Computed values

At the DFT-r2SCAN level, Zn and V co-doped wurtzite AlN (8.33% and 4.17% of cation sites, respectively) (fully relaxed, single Al$_{42}$Zn$_{4}$V$_{2}$N$_{48}$ SQS) (remark: the same calculation in HSE06 missed its lab check) shows a theoretical VBM–CBM gap (counting any defect levels) of 1.73 eV.

At the r²SCAN+rVV10//rev-vdW-DF2 level, C$_{2}$H$_{6}$ adsorbate on the silicon-terminated (112) face of tetragonal-phase MoSi$_{2}$ (remark: the same calculation in rev-vdW-DF2 missed its lab check) shows an E$_{ads}$ (negative if bound) of -0.24 eV and a formation energy referenced to gas-phase CH$_{4}$ and H$_{2}$ of 0.56 eV.

According to rev-vdW-DF2, the elementary step *Al(CH$_{3}$CH(CH$_{2}$)CH$_{3}$)3Br → *Al(CH$_{3}$CH(CH$_{2}$)CH$_{3}$)3 + *Br over the Al-terminated Al$_{3}$Ti (110) facet (remark: this method missed its lab check) has a forward barrier E$_{a}$,fwd, referenced to the adsorbed reactant of 0.49 eV.

At the ωB97X-D3(BJ) level, the reactant complex (RC) of MoOF$_{4}$(g) + cyclo[OSiH$_{2}$OSiH$_{2}$OSiH$_{2}$OSiH$_{2}$](g) → MoO(OSiH$_{2}$OSiH$_{2}$OSiH$_{2}$OSiH$_{2}$F)F$_{3}$(g) (singlet; second reactant: a molecular model of a siloxane ring of four Si; surface modeled: silica) shows a silicon–fluorine distance for the bond that the reaction forms of 2.97 angstrom and a Mayer bond order of the Si–F bond formed in the reaction of 0.00.

According to binary-encounter-Bethe (BEB) theory on Hartree-Fock orbitals with an ωB97M-V threshold, gaseous Ru(acac)(CO) (name: (acetylacetonato)(carbonyl)ruthenium) (remark: not checked against measurements; Hartree-Fock's electronic state may differ from DFT's) has a σ$_{max}$ (total electron-impact ionization) of 21.8 Å² and an electron ionization (EI) cross-section peak energy of 84 eV.

According to r²SCAN+rVV10, the reaction O-WF5* + H2O2 → O-WF4(OOH)* + HF (co-reactant's ligand exchange; following O-H* + WF6 → O-WF5* + HF; the grafted W is bonded to one O of the surface) on α-cristobalite SiO$_{2}$(101) with 4.9 single Si-OH groups per nm² (1.63 nm² supercell) has a q$_{Bader}$ of the reacting W atom at the TS of 3.37 e and a q$_{Bader}$ of the reacting F atom at the TS of -0.72 e.

According to DFT-r2SCAN, the V_Os–H complex in OsAl [Pm$\bar{3}$m] (H coordinated by 1 Os and 4 Al, vacancy formation energy included, H referenced to H$_{2}$ gas and removed Os to elemental Os) (remark: not checked against measurements) has an energy of solution ΔE$_{sol}$ (ZPE not included) of 1.31 eV and an E$_{sol}$ (with ZPE) of 1.37 eV.

At the LC-ωPBE-D3(BJ)/SMD//B3LYP-D4 level, the reaction of Si(OH)$_{2}$F-OH with H$_{3}$PO$_{4}$ in water that breaks the Si-O bond (3 extra explicit H2O, [etchant] = 1 M, associative pathway) (remark: this method missed its lab check) shows an overall free-energy barrier ΔG‡ (25 °C, largest climb from the reactants or any earlier minimum) of 46.6 kJ/mol and a log10 of the Eyring rate constant per bond (s⁻¹) at 25 °C and 1 M etchant of 4.6.

At the r²SCAN+rVV10//rev-vdW-DF2 level, CH$_{2}$C(C)CHC adsorbed on the Ru(0001) surface (remark: the same calculation in rev-vdW-DF2 missed its lab check) shows a formation energy referenced to gas-phase CH$_{4}$ and H$_{2}$ of 4.79 eV.

At the r²SCAN+rVV10 level, one Pd adatom on freestanding monolayer h-BN with a single V_B, in-plane lattice expanded by 4% biaxially (remark: not checked against measurements; leaving the opening costs more) shows a ΔE‡ for passage through the sheet, relative to the landing site of 0.98 eV.

According to PBEsol on HSE06 geometries, a regular Si-Si bond with added H and NH2 (charge 0; 0.4 Å into the Si from the interface; nearest its centre are Si at 0.5 Å, O at 1.4 Å and O at 1.5 Å) in a stack of SiO2 on Si(001) (model 2) (remark: atoms' shifts narrowly missed their lab check; one small model of the interface) has a defect-induced initial-state Si 2p core-level shift for one atom 4.0 Å from the defect center of -0.01 eV, a defect-induced initial-state O 1s core-level shift for one atom 4.1 Å from the defect center of 0.05 eV, a defect-induced initial-state Si 2p core-level shift for one atom 4.2 Å from the defect center of -0.01 eV, a change in Si 2p binding energy on introducing the defect (initial-state model, single atom, lower in value of 2 kinds of site 4.4 Å from the defect centre) of -0.11 eV, a defect-induced Si 2p XPS binding energy shift in the initial-state approximation for the one atom of the higher-valued of 2 types located 4.4 Å from the center of the defect of 0.18 eV and a defect-induced initial-state O 1s core-level shift for one atom 4.4 Å from the defect center of -0.06 eV.

According to HSE06 ΔSCF on r²SCAN+rVV10 geometries, an O atom (bonded to H and C) of intact adsorbed acetic acid on bare β-Si3N4(0001) (coverage 0.67 per nm²) (remark: its lab check passed, but had no case like this; the surface is metastable, as it has a lower form; at best metastable, as a reacted form is lower) has a binding energy E$_{b}$ of the oxygen 1s level with respect to the vacuum level of the surface without adsorbates (calibrated to one measured line) of 538.00 eV.

At the B2GP-PLYP-D3(BJ)//ωB97X-D3(BJ) level, the gas-phase dissociative ionization e⁻ + MoMeCl5 → MoMeCl4⁺ (rearranged) + Cl + 2 e⁻ (remark: not checked against measurements) shows a thermochemical onset at 0 K of 9.74 eV.

At the rev-vdW-DF2 level, Ta(NH$_{2}$)F adsorbed on the nitrogen-terminated (10$\bar{1}$1) face of epsilon-phase TaN shows a shortest interfacial Ta–N bond, adsorbate Ta to surface N of 1.98 angstrom, a shortest Ta_ads–Ta_surf distance of 2.81 angstrom, a shortest interfacial N–Ta bond, adsorbate N to surface Ta of 2.17 angstrom, an intra-adsorbate Ta–F bond length of 1.90 angstrom, an intra-adsorbate Ta–N bond length of 2.16 angstrom and a max. N-H bond length (adsorbate) of 1.03 angstrom.

At the HSE06 (relaxed in HSE06) level, an interstitial H2O (molecular or as 2 OH) in a-In-Ga-Zn-O with In:Ga:Zn = 3:1:1 (remark: a learned potential made the glass; not checked against measurements, and a related check on crystals missed) shows a standard deviation over sites beside voids of the energy as two hydroxyls less that as the whole molecule of 0.30 eV.

According to rev-vdW-DF2, the reaction MoCp(CO)2(NO)* → Mo(CO)2(NO)* + (Cp)* on Mo(110) precovered with 1.1 (Cp) per nm² (supercell area of 1.75 nm²) (remark: this method missed its lab check on clean surfaces' barriers; it may split as it lands; DFT didn't follow the whole path) has a forward barrier E$_{a}$,fwd, referenced to the adsorbed reactant of 2.68 eV.